- tetragonal SnGa2Te (#122): HSE06+D3 ΔEf -0.15 eV per atom
- rhombohedral Ce2PH4 (#166): r²SCAN+D4 calculated density 5.67 g/cc, energy relative to the most stable decomposition products 32 meV atom⁻¹, density of states at the Fermi energy 0.76 per eV per atom
- tetragonal W4Nb5 (#139): DFT (r2SCAN) calculated density 13.06 g/cc, energy relative to the most stable decomposition products 14 meV atom⁻¹, cohesive energy (E_coh) 7.15 eV per atom, density of states at the Fermi energy 0.70 per eV per atom
- half-Heusler RuNbSb (#216): r²SCAN+rVV10 maximum phonon frequency ω_max at the Gamma point (no NAC) 233 1/cm, frequency of the most intense Raman mode in the 120–400 cm⁻¹ range 191 1/cm, scattering efficiency S of the strongest band at Raman shifts from 120 to 400 cm⁻¹ 9658.5 10⁻⁹ per cm and steradian, area of the most intense Raman band in the 120–400 cm⁻¹ range as a percentage of the full-spectrum area 78 %, Raman efficiency summed over all non-longitudinal modes between 120 and 400 cm⁻¹ 12354.7 10⁻⁹ per cm and steradian